Relaxed structures from a DFT study of the reaction O-H* + V(NMe2)4 → O-V(NMe2)3* + HNMe2 (first ligand exchange) on hydroxylated monoclinic HfO2(-111), with 2.3 terminal OH and 2.3 bridging OH per nm²

They can include metastable forms and reference structures, such as a clean host or a free molecule. Learned potentials proposed many of the starting structures, and made any amorphous part.

A slab (C6H29Hf36N3O78V, net moment 1 μB), relaxed in r2SCAN+rVV10 with the first 45 atoms held:
153
Lattice="11.8704 0 0 -4.9449 11.0328 0 0 0 30" pbc="T T F"
H 5.751 0.775 6.004
H 0.148 4.439 6
H 6.411 8.122 6.001
O 6.536 0.742 6.556
O 0.933 4.409 6.553
O 7.196 8.091 6.554
H 7.313 2.317 6.789
H 1.708 5.995 6.787
H -3.897 9.674 6.787
O 7.827 3.063 7.194
O 2.221 6.74 7.193
O -3.384 10.418 7.194
O 10.59 0.437 7.717
O 4.985 4.115 7.717
O -0.62 7.793 7.717
O 4.18 0.523 7.891
O -1.425 4.201 7.891
O 4.84 7.878 7.891
O 1.743 1.992 8.309
Hf 9.5 2.307 8.263
O 8.008 5.67 8.308
Hf 3.895 5.984 8.263
O 2.403 9.348 8.307
Hf -1.71 9.662 8.263
Hf 6.26 0.164 8.485
O 8.253 0.694 8.528
Hf 3.756 2.563 8.468
Hf 0.655 3.841 8.484
O 2.648 4.372 8.528
Hf -1.849 6.241 8.467
Hf 6.92 7.519 8.484
O -2.957 8.05 8.527
Hf 4.416 9.918 8.467
Hf 0.508 0.409 8.787
Hf 6.774 4.087 8.787
Hf 1.168 7.764 8.787
O 5.817 2.115 9.188
O 0.213 5.793 9.187
O 6.478 9.47 9.187
O -0.555 2.245 9.378
O 5.71 5.923 9.378
O 0.105 9.6 9.378
O 8.502 3.201 9.729
O 2.897 6.879 9.728
O -2.708 10.556 9.728
O 3.698 2.765 10.431
O -1.907 6.451 10.439
O 4.365 10.123 10.434
O 6.609 0.148 10.79
O 1.007 3.828 10.789
O 7.285 7.506 10.799
O 0.207 0.292 10.94
O 6.471 3.979 10.937
O 0.865 7.662 10.948
Hf 5.491 1.975 11.29
Hf -0.125 5.668 11.316
Hf 6.158 9.328 11.292
Hf -0.268 2.277 11.53
Hf 6 5.963 11.539
O 4.221 0.414 11.617
O -1.385 4.083 11.604
O 4.883 7.772 11.599
Hf 0.387 9.64 11.599
O 9.626 1.674 11.671
Hf 8.511 3.487 11.746
O 4.02 5.367 11.676
Hf 2.901 7.182 11.747
O -1.584 9.031 11.699
Hf -2.687 10.842 11.749
Hf 8.359 0.117 11.978
Hf 2.755 3.808 11.97
Hf -2.819 7.45 12.017
O 1.775 1.786 12.341
O 8.036 5.463 12.358
O 2.43 9.163 12.351
O 7.226 1.946 12.504
O 1.63 5.639 12.508
O -3.967 9.303 12.525
O 4.553 3.01 12.835
O 5.212 10.344 12.849
O -1.062 6.638 12.883
O -0.274 2.541 13.561
O 5.998 6.252 13.567
O 0.366 9.904 13.629
O 8.804 3.488 13.896
O 3.209 7.22 13.905
O -2.387 10.89 13.959
O 8.044 -0.001 14.079
O 2.407 3.679 14.053
O -3.169 7.327 14.127
Hf 1.477 1.687 14.468
Hf 7.734 5.348 14.487
Hf 2.104 9.049 14.489
O 5.599 1.42 14.813
Hf 7.59 1.928 14.8
Hf 4.498 3.255 14.786
O -0.001 5.051 14.831
Hf 2.005 5.611 14.79
O 6.267 8.757 14.789
Hf -3.629 9.294 14.754
Hf 5.147 10.567 14.806
Hf -1.11 6.845 14.942
O 0.24 0.1 14.987
Hf -1.269 3.442 15.022
O 6.517 3.784 14.994
Hf 4.994 7.156 15.028
O 0.921 7.44 14.996
Hf -0.63 10.911 15.197
O 4.075 5.259 15.347
O 9.677 1.566 15.428
O -1.52 8.918 15.415
O 3.255 1.759 15.511
O 9.489 5.252 15.545
O 3.925 9.023 15.567
O 0.431 2.678 16.098
O 6.684 6.385 16.108
O 1.169 10.095 16.087
H 1.018 3.379 16.455
H 7.213 7.113 16.493
H 1.693 10.84 16.482
O -3.678 8.757 16.732
O 7.361 1.358 16.755
O 1.859 5.062 16.755
H 0.988 5.201 17.138
H 1.524 0.32 17.176
H 8.197 1.312 17.228
N -1.023 7.075 17.331
H 0.455 8.588 17.407
V -2.046 8.796 17.458
N -1.39 10.725 17.456
H 1.092 7.002 17.687
C 2.369 0.495 17.841
H 2.609 1.56 17.808
H -2.532 5.722 17.91
C 0.22 7.632 17.887
H -0.902 5.06 18.002
H 5.013 1.085 18.116
C -1.503 5.97 18.162
C 4.625 0.095 18.387
H 0.518 10.435 18.365
H 7.279 8.227 18.744
H 2.053 0.232 18.857
H 0.146 7.754 18.973
H -1.442 6.224 19.226
N -2.6 8.648 19.246
H 4.239 0.159 19.409
C 7.914 8.29 19.624
H 7.896 7.325 20.15
H -0.775 9.115 20.201
H 7.496 9.038 20.312
C -1.798 8.829 20.439
H -1.766 7.911 21.044
H -2.228 9.614 21.078

A slab (C6H29Hf36N3O78V, net moment 1 μB), relaxed in r2SCAN+rVV10 with the first 45 atoms held:
153
Lattice="11.8704 0 0 -4.9449 11.0328 0 0 0 30" pbc="T T F"
H 5.751 0.775 6.004
H 0.148 4.439 6
H 6.411 8.122 6.001
O 6.536 0.742 6.556
O 0.933 4.409 6.553
O 7.196 8.091 6.554
H 7.313 2.317 6.789
H 1.708 5.995 6.787
H -3.897 9.674 6.787
O 7.827 3.063 7.194
O 2.221 6.74 7.193
O -3.384 10.418 7.194
O 10.59 0.437 7.717
O 4.985 4.115 7.717
O -0.62 7.793 7.717
O 4.18 0.523 7.891
O -1.425 4.201 7.891
O 4.84 7.878 7.891
O 1.743 1.992 8.309
Hf 9.5 2.307 8.263
O 8.008 5.67 8.308
Hf 3.895 5.984 8.263
O 2.403 9.348 8.307
Hf -1.71 9.662 8.263
Hf 6.26 0.164 8.485
O 8.253 0.694 8.528
Hf 3.756 2.563 8.468
Hf 0.655 3.841 8.484
O 2.648 4.372 8.528
Hf -1.849 6.241 8.467
Hf 6.92 7.519 8.484
O -2.957 8.05 8.527
Hf 4.416 9.918 8.467
Hf 0.508 0.409 8.787
Hf 6.774 4.087 8.787
Hf 1.168 7.764 8.787
O 5.817 2.116 9.188
O 0.213 5.793 9.187
O 6.478 9.47 9.187
O -0.556 2.245 9.378
O 5.71 5.923 9.378
O 0.104 9.6 9.378
O 8.502 3.201 9.728
O 2.897 6.879 9.728
O -2.708 10.556 9.728
O 3.696 2.76 10.43
O -1.908 6.451 10.438
O 4.364 10.12 10.434
O 6.609 0.145 10.79
O 1.005 3.827 10.788
O 7.285 7.507 10.801
O 0.207 0.293 10.941
O 6.471 3.979 10.936
O 0.865 7.662 10.948
Hf 5.493 1.973 11.288
Hf -0.129 5.668 11.318
Hf 6.159 9.329 11.292
Hf -0.269 2.277 11.533
Hf 6 5.961 11.538
O 4.222 0.414 11.618
O -1.386 4.083 11.606
O 4.885 7.772 11.605
Hf 0.386 9.639 11.599
O 9.625 1.674 11.67
Hf 8.51 3.486 11.747
O 4.019 5.365 11.669
Hf 2.902 7.18 11.745
O -1.586 9.034 11.699
Hf -2.688 10.847 11.752
Hf 8.359 0.116 11.978
Hf 2.755 3.806 11.963
Hf -2.817 7.451 12.018
O 1.772 1.789 12.346
O 8.033 5.464 12.358
O 2.43 9.159 12.353
O 7.225 1.943 12.502
O 1.629 5.638 12.505
O -3.967 9.306 12.527
O 4.559 3.013 12.828
O 5.214 10.349 12.848
O -1.064 6.642 12.883
O -0.278 2.541 13.563
O 5.984 6.231 13.57
O 0.365 9.903 13.629
O 8.797 3.484 13.895
O 3.208 7.205 13.904
O 2.42 3.685 14.044
O -2.39 10.899 13.964
O -3.172 7.326 14.126
O 3.097 11.028 14.078
Hf 1.469 1.698 14.483
Hf 7.732 5.345 14.485
Hf 2.103 9.046 14.488
O 5.594 1.42 14.805
Hf 7.589 1.925 14.799
Hf 4.502 3.252 14.777
O -0.003 5.056 14.815
Hf 1.984 5.608 14.776
O 6.264 8.756 14.78
Hf -3.629 9.295 14.752
Hf 5.145 10.567 14.806
O 0.239 0.1 15.001
Hf -1.269 3.443 15.031
O 6.514 3.783 14.999
Hf -1.118 6.845 14.952
Hf 4.995 7.156 15.026
O 0.918 7.439 14.995
Hf -0.631 10.907 15.199
O 9.669 1.563 15.425
O 4.064 5.266 15.405
O -1.526 8.925 15.414
O 3.257 1.768 15.519
O 9.488 5.248 15.536
O 3.923 9.019 15.565
O 0.418 2.695 16.097
O 6.682 6.385 16.106
O 1.17 10.091 16.083
H 0.948 3.449 16.473
H 7.214 7.112 16.493
H 1.692 10.834 16.484
O 1.776 4.938 16.716
O -3.688 8.715 16.717
O 7.35 1.365 16.756
H 1.551 0.35 17.212
H 8.183 1.327 17.235
H 2.624 4.856 17.161
N -1.071 7.081 17.335
H 0.586 8.406 17.34
V -2.07 8.801 17.47
N -1.376 10.71 17.465
H 0.978 6.722 17.688
H 2.67 1.569 17.817
C 2.411 0.509 17.864
H 9.278 5.726 17.892
C 0.238 7.51 17.857
H -0.942 5.076 17.978
H 5.073 0.975 18.213
C -1.564 5.966 18.15
H 0.51 10.297 18.361
C -0.3 11.02 18.423
H 7.19 8.72 18.739
H 2.105 0.262 18.887
H 0.19 7.691 18.938
H -1.509 6.21 19.217
N -2.649 8.722 19.254
H 4.252 0.001 19.446
C 7.816 8.696 19.626
H 7.589 7.79 20.205
H -0.774 8.802 20.226
H 7.567 9.555 20.266
C -1.835 8.717 20.453
H -1.99 7.797 21.035
H -2.107 9.557 21.11

A slab (C6H29Hf36N3O78V, net moment 1 μB), relaxed in r2SCAN+rVV10 with the first 45 atoms held:
153
Lattice="11.8704 0 0 -4.9449 11.0328 0 0 0 30" pbc="T T F"
H 5.751 0.775 6.004
H 0.148 4.439 6
H 6.411 8.122 6.001
O 6.536 0.742 6.556
O 0.933 4.409 6.553
O 7.196 8.091 6.554
H 7.313 2.317 6.789
H 1.708 5.995 6.787
H -3.897 9.674 6.787
O 7.827 3.063 7.194
O 2.221 6.74 7.193
O -3.384 10.418 7.194
O 10.59 0.437 7.717
O 4.985 4.115 7.717
O -0.62 7.793 7.717
O 4.18 0.523 7.891
O -1.425 4.201 7.891
O 4.84 7.878 7.891
O 1.743 1.992 8.309
Hf 9.5 2.307 8.263
O 8.008 5.67 8.308
Hf 3.895 5.984 8.263
O 2.403 9.348 8.307
Hf -1.71 9.662 8.263
Hf 6.26 0.164 8.485
O 8.253 0.694 8.528
Hf 3.756 2.563 8.468
Hf 0.655 3.841 8.484
O 2.648 4.372 8.528
Hf -1.849 6.241 8.467
Hf 6.92 7.519 8.484
O -2.957 8.05 8.527
Hf 4.416 9.918 8.467
Hf 0.508 0.409 8.787
Hf 6.774 4.087 8.787
Hf 1.168 7.764 8.787
O 5.817 2.115 9.188
O 0.213 5.793 9.187
O 6.478 9.47 9.187
O -0.555 2.245 9.378
O 5.71 5.923 9.378
O 0.105 9.6 9.378
O 8.502 3.201 9.729
O 2.897 6.879 9.728
O -2.708 10.556 9.728
O 3.701 2.773 10.433
O -1.902 6.461 10.436
O 4.361 10.121 10.43
O 6.614 0.145 10.784
O 1.013 3.833 10.787
O 7.276 7.502 10.792
O 0.202 0.299 10.939
O 6.472 3.985 10.946
O 0.864 7.653 10.939
Hf 5.491 1.979 11.293
Hf -0.115 5.66 11.293
Hf 6.159 9.326 11.288
Hf -0.265 2.281 11.54
Hf 0.388 9.632 11.543
O 4.223 0.412 11.604
O -1.384 4.094 11.588
Hf 5.998 5.966 11.588
O 4.883 7.765 11.599
O 9.632 1.676 11.693
Hf 8.512 3.501 11.745
O 4.027 5.358 11.702
O -1.584 9.036 11.685
Hf 2.916 7.17 11.755
Hf -2.702 10.847 11.752
Hf 8.361 0.115 11.972
Hf 2.759 3.794 11.982
Hf -2.854 7.48 12.002
O 1.776 1.792 12.347
O 8.044 5.48 12.35
O 2.425 9.14 12.352
O 7.235 1.955 12.494
O 1.634 5.635 12.517
O -3.979 9.305 12.504
O 4.548 2.989 12.846
O 5.193 10.304 12.844
O -1.059 6.675 12.852
O -0.259 2.593 13.555
O 6.015 6.282 13.623
O 0.386 9.913 13.575
O 8.817 3.527 13.907
O 3.23 7.205 13.949
O -2.384 10.875 13.923
O 8.023 0.001 14.056
O 2.438 3.662 14.074
O -3.176 7.354 14.121
Hf 1.475 1.692 14.496
Hf 7.746 5.362 14.49
Hf 2.124 9.036 14.49
O 0.216 0.132 14.83
O 5.601 1.389 14.777
Hf 7.599 1.928 14.773
Hf 4.493 3.21 14.809
O 0.01 5.07 14.764
Hf 2.002 5.6 14.794
Hf -1.101 6.88 14.813
Hf -3.588 9.328 14.843
Hf 5.158 10.59 14.789
Hf -1.248 3.473 15.03
O 6.516 3.754 14.951
O 0.925 7.439 15.021
O 6.298 8.768 14.96
Hf -0.596 10.822 15.048
Hf 4.987 7.198 15.17
O 9.669 1.568 15.395
O 4.062 5.233 15.434
O -1.492 8.881 15.383
O 3.891 9.08 15.517
O 3.262 1.665 15.568
O -2.328 5.324 15.58
O 0.409 2.688 16.091
O 6.733 6.212 16.108
O 1.091 10.067 16.114
H 0.937 3.449 16.474
H 1.612 10.82 16.49
O 7.353 1.382 16.739
O 1.724 4.894 16.716
O -3.591 9.59 16.831
H 5.619 3.185 17.094
H 2.568 4.728 17.146
H 8.195 1.306 17.196
H -2.792 9.274 17.26
N 4.884 7.476 17.613
H 6.439 8.937 17.637
H 2.896 8.16 17.734
H 4.78 9.578 17.69
H 3.942 3.185 17.773
V 6.206 6.056 17.811
H 3.074 6.405 17.877
C 5.01 3.337 17.991
C 5.437 8.77 18.038
C 3.523 7.357 18.141
H 8.024 4.197 18.495
H 9.481 5.199 18.451
N 5.288 4.634 18.557
H 5.313 2.532 18.673
N 7.696 6.243 18.889
C 8.522 5.05 18.966
H -2.561 7.587 18.988
H 5.465 8.83 19.135
H 3.519 7.456 19.234
H 7.727 8.289 19.351
C 8.338 7.396 19.468
C 4.882 4.756 19.942
H 3.794 4.65 20.047
H 8.73 4.782 20.011
H 5.159 5.737 20.336
H 8.532 7.241 20.539
H 5.36 3.99 20.567
